Computed values

Q: What does a mean-field microkinetic model on optB88-vdW//rev-vdW-DF2 (worse than guessing on published processes) give for Ni grown by thermal ALD on Ni(111) with the Ni(dmap)2/O2/CH3OH sequence (doses: 10 Pa for 2 s then 100 Pa for 10 s then 100 Pa for 10 s, with 5 s purges, dmap: 1-dimethylamino-2-propoxide) (remark: this model missed its lab check; the model has no sink for the precursor's carbon, so any that stays limits growth; no sign that the precursor is stable; saturation is unsure, as dense layers rebuild the surface)?
A: The maximum deposition temperature within the ALD window, scanned from 50 to 400 °C is 200 °C.

Task: estimate the result of a mean-field microkinetic model on rev-vdW-DF2 (worse than guessing on published processes) for Mo-on-Mo(111) thermal ALD with a Mo(C5H5)(allyl)(CO)2 dose ahead of each O2 dose (doses: 10 Pa for 2 s then 100 Pa for 10 s, with 5 s purges) (remark: this model missed its lab check; the growth of metal is probably false, as such processes give oxides; the precursor already loosens a ligand as it lands; the model has no sink for the precursor's carbon, so any that stays limits growth; no sign that the precursor is stable; saturation is unsure, as dense layers rebuild the surface; rests on which adsorbates are assumed to crowd each other; the precursor may go on decomposing, so the real window may end far lower; the film may be impure).
Answer: maximum deposition temperature within the ALD window, scanned from 50 to 400 °C 400 °C